With HSE06 ΔSCF on r2SCAN+rVV10 geometries, we obtain for a surface O atom (bonded to H and 2 Hf; 0.6 Å below the adsorbate-free surface's top heavy atom) beside the adsorbed product of the step O-H* + Zr(NMe2)4 → O-Zr(NMe2)3* + HNMe2 on hydroxylated m-HfO<sub>2</sub>(-111) surface with terminal OH, bridging OH and H<sub>2</sub>O coverages of 2.3, 2.3 and 2.3 nm⁻² (coverage 0.76 per nm²) (remark: its lab check passed, but had no case like this; the product may have lower forms) an E<sub>B</sub>(O 1s) (adsorbate-free surface E<sub>vac</sub> = 0, calibrated to one experimental line) of 535.82 eV and a binding energy offset of the oxygen 1s photoemission peak from the substrate's own peak of 1.10 eV. With HSE06 ΔSCF on r2SCAN+rVV10 geometries, we obtain for an O atom (in C2H6O2Sb; bonded to H and Sb; accepting an H bond from O, donating an H bond to O) of the adsorbed product of the step O-Sb(OEt)2* + H2O → O-Sb(OH)(OEt)* + EtOH (earlier: Sb(OEt)3 binds at O-H and loses OEt as EtOH) on silanol-terminated SiO<sub>2</sub> (α-cristobalite, (101) face) with 4.9 single ≡Si–OH sites per nm² (coverage 0.61 per nm²) (remark: its lab check passed, but had no case like this; the product may have lower forms; less sure, as electrons probably drifted into a level that the hole pulls down) an E<sub>B</sub>(O 1s) (adsorbate-free surface E<sub>vac</sub> = 0, calibrated to one experimental line) of 537.79 eV and a binding energy offset of the oxygen 1s photoemission peak from the substrate's own peak of -0.16 eV.